First-principles data

- Mo(CH3C(CH2)(CH3)N)((CH3)3CN) adsorbed on Mo/Si-terminated tetragonal MoSi2(110): rev-vdW-DF2 d_max(C-N) within the adsorbate 1.48 Å